According to rev-vdW-DF2, the band of the bend of OH bonded to Hf and Si (mixed with the Si-O stretch of OH bonded to Si; bend of OH bonded to Si; 2 modes per cell) at the reacting site before the step Hf-O-H* + SiH3(NiPr2) → Hf-O-SiH3* + HNiPr2 (earlier: HfCl4 binds at O-H and loses Cl as HCl, then H2O replaces the grafted group's Cl with OH, releasing HCl (three times)) on SiO2(101) (α-cristobalite, 4.9 single silanols/nm²) (cell area 1.6 nm²) (remark: such values missed their lab check in r2SCAN+rVV10) has a harmonic band position averaged over modes with intensities as weights of 981 cm-1.
According to RPBE//rev-vdW-DF2, the fragmentation Ta(CH2)(CH3)(a) → Ta(CH3)(a) + CH2(a) on (10-11)-oriented ε-TaN with nitrogen termination has an Ea from the adsorbed reactant of 0.44 eV.
According to r²SCAN+rVV10, a surface Co atom (bonded to 9 Co, and to I of the adsorbate; level with the adsorbate-free surface's top heavy atom; one of 10 alike) beside reacted SiI4 (split into Si (on Co) and 4 × I (on Co)) on bare (0001)-oriented cobalt surface (surface coverage 1.19 nm⁻²) (remark: other products may be lower) has a shortest Co–Co bond length of 2.40 angstrom, an upper end of the Co–Co bond-length range of 2.51 angstrom and an interatomic distance of the Co-I bond (substrate to adsorbate) of 2.61 angstrom.
According to r²SCAN+rVV10, Mg/Si co-doped zinc-blende Al0.67Sc0.33N (4.17% Mg and 4.17% Si, as fractions of cation sites) (unstressed, disorder represented by a single Al28Sc16Si2Mg2N48 quasirandom cell) has a volume per cation of 23.30 Å³.
At the rev-vdW-DF2 level, the band of the bend of OH bonded to Ga (one mode per cell) at the reacting site after the step O-Si(SiCl3)Cl2* + H2O → O-Si(SiCl3)Cl(OH)* + HCl (earlier: Si2Cl6 binds at O-H and loses Cl as HCl; SiCl3 = trichlorosilyl) on OH-terminated amorphous InGaZnO4 (6.9 OH nm⁻²) (cell area 1.2 nm²) (remark: not checked against measurements; one small patch, and a learned potential made the glass; the product may have lower forms) shows an infrared intensity per cell for polarization perpendicular to the surface of 2.3 km/mol.
According to r²SCAN+rVV10//rev-vdW-DF2, the deposition of one formula unit of solid MoN from one MoF5(g) and 5/4 N2H4(g), releasing 3/4 N2(g) and 5 HF(g) (remark: this method missed its lab check, putting depositions too far uphill) has a reaction energy without zero-point or thermal corrections of -0.40 eV, a Gibbs free energy change at 200 °C for gaseous reactants and products each at 1 bar of -2.69 eV, a Gibbs free energy change at 300 °C for gaseous reactants and products each at 1 bar of -3.11 eV and a Gibbs free energy change at 400 °C for gaseous reactants and products each at 1 bar of -3.53 eV.
At the LAK on r²SCAN geometries level, an O atom (bonded to 1 In and 2 Ga; 2.73 Å from the defect) at an O vacancy (charge 0; the missing O was bonded to 3 In and 1 Ga; nearest metals In at 1.7 Å, In at 2.3 Å, Ga at 2.5 Å, Ga at 2.8 Å and In at 2.8 Å) in amorphous In-Ga-Zn oxide (In:Ga:Zn = 2:3:1) (remark: such values missed their lab check; a learned potential made the glass) shows an oxygen-17 quadrupolar coupling C_Q of 5.08 MHz.
At the DFT (LDA) level, o-ZrO2 (Pca2₁, polar) with 3.12% of O sites vacant and uncompensated ((001) film, +2% biaxial strain, Zr32O62 supercell, uniform switching with O crossing the cation planes via Pbcm) (remark: the same calculation in r2SCAN+rVV10 missed its lab check; real films switch at far lower fields) shows an intrinsic switching field from the maximum slope of the energy path, forward of 10.5 MV/cm and a backward intrinsic coercive field (maximum-slope estimate from the switching path) of 10.4 MV/cm.
According to rev-vdW-DF2, F at a subsurface interstitial site of Al-terminated NiAl(100) (F: 1.5 at./nm², strongest-binding site 2.15–4.3 Å deep) (remark: this method missed its lab check on pure metals; the clean slab may be magnetic) has a formation energy of absorbed fluorine from HF(g) with ½ H2(g) as byproduct (negative means exothermic) of 2.57 eV.
According to HISS, an aluminum substitutional on germanium (Al_{Ge}) in tetragonal germanium dioxide (net spin moment: 1 μB for charge 0, 0 μB for charge -1) (remark: such barriers missed their lab check, and real ones can be far lower) has a classical barrier for electron capture at charge state 0 (configuration-coordinate diagram) of 1.15 eV.
At the DD-PBE0 on HSE06 geometries level, a lithium–aluminum defect pair (Li_{Ga}–Al_{Ga}) in hexagonal gallium nitride (charge -1, spin 1/2, about C1 symmetry, nucleus: N with 4 Ga at 1.95 to 1.96 Å, 2.99 Å from the atom with the most spin, the lower in isotropic coupling's size of 2 such) shows a ¹⁴N isotropic hyperfine coupling constant of 3.58 MHz, a ¹⁴N anisotropic hyperfine constant b (A∥ = a + 2b) of 2.58 MHz, a CQ(¹⁴N) of 0.21 MHz and a ∫(ρ↑ − ρ↓) dV over the atom's Voronoi cell of 0.045 electrons.
According to HSE06 on r²SCAN geometries, an O atom (bonded to 2 In and 2 Zn at 1.89 to 2.32 Å) in amorphous indium zinc oxide with an atomic In:Zn ratio of 2:1 (defect-free quenched configuration #7) (remark: such values missed their lab check; a learned potential made the glass) has an oxygen-17 quadrupolar coupling C_Q of 2.79 MHz.
According to rev-vdW-DF2, CH3CH2I adsorbed on the (111) face of iridium after preadsorption of 1.9 C5H4CH3 groups per nm² (surface cell area 1.61 nm²) (remark: this method missed its lab check on clean surfaces) has an Ead (negative = bound) of -0.96 eV.
According to DD-r²SCAN + one-dimensional multiphonon theory with HSE06 coupling, a carbon vacancy complexed with a vanadium substitutional on silicon in 4H-silicon carbide in P6_3mc (at h-C and h-Si lattice sites, total magnetization 2 μB for q = +1 and 1 μB for q = 0) (remark: the spin is unsure; the carrier changes its orbital on the way; from an extrapolated curve; other routes probably dominate; such values missed their lab check badly, and real capture can be far faster) has a direct nonradiative multiphonon electron capture cross section at T = 300 K, initial charge state +1 of 6.7e-22 cm².
According to PBE0-D3(BJ)/SMD//B3LYP-D4 with no outer waters, [Ga(H2O)6]³⁺(aq) + C5H7NO4²⁻(aq) ⇌ [Ga(C5H7NO4)(H2O)3]⁺(aq) + 3 H2O (ligand, in any protonation state: L-glutamate) (remark: the same calculation in ωB97M-V/SMD missed its lab check; the method's mean absolute error on like measurements is 10.0 log units) has a common logarithm of the equilibrium binding constant at 25 °C of 32.9.
At the HSE06 on r²SCAN geometries level, an O atom (neighbours In at 2.08 Å (which has 5 O), In at 2.18 Å (5 O), In at 2.19 Å (5 O), In at 2.27 Å (5 O); 2.58 Å from the defect) at an O vacancy holding one H (charge +1; as H on metal; the missing O was bonded to 4 In; nearest metals In at 1.9 Å, In at 2.2 Å, In at 2.2 Å, In at 2.7 Å and In at 3.4 Å) in amorphous In2O3 (remark: such values missed their lab check; a learned potential made the glass) shows an oxygen-17 quadrupolar coupling C_Q of -1.44 MHz and an asymmetry ηQ of the quadrupole coupling tensor of 0.47.
According to DD-PBE0, an O vacancy in amorphous In-Zn oxide (In:Zn = 1:1) (25 sampled sites that can trap electrons, Fermi level at the conduction band minimum) (remark: a learned potential made the glass; not checked against measurements) has a fraction of sites for which q = +2 is the stable charge state of 56 % and a fraction of sites for which q = 0 is the stable charge state of 44 %.
According to r²SCAN+rVV10, the reaction Si-C + H2 → Si-H + H-C of one molecule with one Si-C bond in hydrogenated a-SiCN containing 21 atom % H (Si46N32C26H28 supercell) (scissile bond 2.03 Å, one site picked for a low-lying TS, Si reaction center bound to 2 N and 2 C, departing C bound to 4 Si at 112°, 121° and 131° from the scissile bond) (remark: the glass is a bond-switching model; other bonds change too; this glass's gap and easiest reactions may be those of defects) has a transition-state ΔZPE with respect to the free molecule and the bare glass of 0.11 eV.
At the r²SCAN+rVV10 on rescaled rev-vdW-DF2 geometries level, a single cobalt atom in place of N in the top plane of the TiN (100) surface (structural relaxation displaces cobalt from the site) (remark: the same calculation in rev-vdW-DF2 missed its lab check on pure metals; a lower state may have been missed; reference state: a lower magnetic state may have been missed) shows an energy change on moving the impurity to this site from an equivalent site 4.3 Å below the surface of -1.64 eV.
At the DFT-HSE06 level, interstitial In near the interface of amorphous HfO2 on amorphous In3GaZn2O8 (0.7 Å into the amorphous In3GaZn2O8 from interface 1, bonded to 5 O at charge +3, bonded to 1 Hf + 3 O + 1 Zn at charge +1) (remark: one site in one model; one charge is only metastable; the glass itself may hold the carrier; this method missed its lab check) shows a (+3/+2) charge transition level above the a-In3GaZn2O8 VBM of 2.81 eV, a conduction band minimum of amorphous In3GaZn2O8 minus the (+3/+2) charge transition level of -0.54 eV, a (+3/+2) charge transition level above the a-HfO2 VBM of 3.20 eV, a conduction band minimum of amorphous HfO2 minus the (+3/+2) charge transition level of 2.36 eV, a (+3/+1) charge transition level above the a-In3GaZn2O8 VBM of 2.30 eV and a conduction band minimum of amorphous In3GaZn2O8 minus the (+3/+1) charge transition level of -0.04 eV.
According to DFT-PBEsol, the band of the bend of OH bonded to Al (the lower in wavenumber of 2 such; one mode per cell) at the reacting site after the step O-H* + HfCl4 → O-HfCl3* + HCl on hydroxylated (1-102) face of α-Al2O3 with 4.1 singly coordinated and 4.1 multiply coordinated OH groups per nm² (cell area 1.2 nm²) (remark: such values missed their lab check in r2SCAN+rVV10; the product may have lower forms) has an ω_harm of 759 cm-1.
At the HSE06 on r²SCAN geometries level, an O atom (bonded to 3 In and 1 Zn at 1.94 to 2.22 Å) in amorphous indium gallium zinc oxide with an atomic ratio of In:Ga:Zn = 4:1:1 (defect-free quenched configuration #5) (remark: such values missed their lab check; a learned potential made the glass; the sign means little, as η is near 1) shows an oxygen-17 quadrupolar coupling C_Q of 1.41 MHz.
At the HSE06 ΔSCF on r²SCAN+rVV10 geometries level, a Ta atom (in C10H31N5Ta, which has no bond to the surface; bonded to 5 N) of reacted Ta(NMe2)5 (turned into C10H31N5Ta (with H from the slab, with no bond to the surface)) on Si3N4(0001) (β phase, OH: 6.0 nm⁻², NH: 6.0 nm⁻²) (surface coverage 0.67 nm⁻²) (remark: its lab check passed, but had no case like this; the surface is metastable, as it has a lower form; its calibration, in a metal, may not carry over; other products may be lower; less sure for a transition metal in a compound) shows a Ta 4f7/2 binding energy (referenced to the vacuum level of the adsorbate-free surface, calibrated to one measured line) of 30.95 eV.
At the TASK level, O-site C complexed with added H near the boundary between amorphous Al2O3 and the (001) face of bixbyite In2O3 (0.4 Å deep in a-Al2O3, measured from interface 1) (remark: one site in one model; a metastable level in HSE06; the passivant doesn't stay bonded at the defect; a nearby site is lower; a lower state of another sort isn't counted; includes a wider rearrangement of the stack; an unsure charge correction; its depth differs with its charge; the same calculation in HSE06 missed its lab check) shows a +7/+6 transition level above the VBM of bixbyite In2O3 of 1.42 eV.
According to HSE06 on r²SCAN geometries, a Zn atom (bonded to 5 O; to 4 O without the defect; 2.87 Å from the defect) at interstitial H (charge +1; as a hydroxyl; nearest metals Ga at 2.4 Å, Ga at 2.5 Å, Zn at 2.9 Å, In at 3.1 Å and Ga at 3.2 Å) in amorphous In-Ga-Zn oxide (In:Ga:Zn = 1:2:1) (remark: such values missed their lab check; a learned potential made the glass) has a QCC C_Q for Zn-67 of 16.4 MHz.
At the DFT-PBEsol level, the surface step with line direction [1-10] on the (110) plane of rhodium in Fm-3m (obtained from the unreconstructed stepped (7 7 -1) surface with single-layer steps and 13.2 Å terraces) shows a step relaxation energy per period (unrelaxed minus relaxed) of 7 meV, a total coordination deficit per step period relative to the terraces (r_cut = 3.20 Å) of 0.00, a unit cell length along the step edge of 2.67 angstrom and a height difference between adjacent terraces of 1.33 angstrom.
At the DFT-PBEsol level, C diffusion along the (21-31) twin boundary in hcp Ru (remark: the same calculation in r2SCAN missed its lab check) shows an energy of substitutional C above the most favourable C configuration there of 1.52 eV and an E(C_i) − E(most stable C state there) of 0.00 eV.
At the DFT-HSE06 level, a •N≡Ga3 dangling bond with an added F, near the interface of Al2O3 on Al0.25Ga0.75N(0001) (1.2 Å deep in Al0.25Ga0.75N, interface 2, N-face (000-1) Al0.25Ga0.75N/Al2O3) (remark: one site in one model) shows a net spin magnetic moment in charge state 0 of 0.00 μ_B, a d_min of the F atom (bond to N, q = 0) of 1.442 angstrom and a partial charge of the fluorine atom from intrinsic atomic orbitals, charge state 0 of -0.21 e.
According to LDA on r²SCAN+rVV10 geometries, an orthorhombic (Pca2_1) Hf0.5Zr0.5O2(001) ferroelectric capacitor with O-terminated RuO2(100) electrodes at zero bias (8 cation planes thick, ordered alloy, rutile RuO2 strained to fit the film, abrupt single-domain model, polarization counted from cubic fluorite, with 1 O added for each outermost cation at its top interface, polarized toward the top interface) (remark: not checked against measurements; an energy is sensitive to spin; the reference film became distorted at an interface; includes any change in the interface's reconstruction) has an energy of the oxidized interface relative to the stoichiometric one (uncorrected, referenced to O2 at 0 K) of -0.59 eV per O added.
According to DD-r²SCAN, a nitrogen substitutional on oxygen (N_{O}) in cubic scandium oxide in Ia-3 (net spin moment: 1 μB for charge +2, 0 μB for charge +1) (remark: such barriers missed their lab check, and real ones can be far lower) has a classical barrier for electron capture at charge state +2 (configuration-coordinate diagram) of 2.10 eV, an Eb (Marcus), electron capture, q = +2 of 1.55 eV, a classical hole capture barrier at charge +1 from the configuration coordinate diagram of 0.20 eV and a Marcus activation energy for hole capture by the defect in charge state +1 of 0.20 eV.
At the DFT-r2SCAN level, an O atom (bonded to 1 In and 2 Ga; 3.89 Å from the defect) at an O vacancy holding one H (charge -1; as H on metal; the missing O was bonded to 1 In and 2 Ga; nearest metals In at 1.8 Å, Ga at 2.0 Å, Ga at 2.2 Å, Ga at 3.3 Å and Ga at 3.5 Å) in amorphous indium gallium oxide with an atomic In:Ga ratio of 1:5 (remark: not checked against measurements; a learned potential made the glass; metals trap two of the electrons, and in HSE06 such forms are almost never as stable as charge +1; without the cell's charged background, about 0.2 eV higher per unit of positive charge; with the core hole its sign may differ) shows a ΔEB(O 1s, initial state) with respect to the pristine-film O average of 0.13 eV and a change in the atom's initial-state O 1s binding energy on introducing the defect of -0.08 eV.
At the r²SCAN on HSE06 geometries level, a vacancy–beryllium defect pair (V_{C}–Be_{C}) in cubic diamond (carbon) (charge -2, spin 1, about C3v symmetry, nucleus: C with 4 C at 1.54 to 1.56 Å, 2.47 Å from the atom with the most spin, mean of 3 alike) shows a ∫(ρ↑ − ρ↓) dV over the atom's Voronoi cell of 0.026 electrons.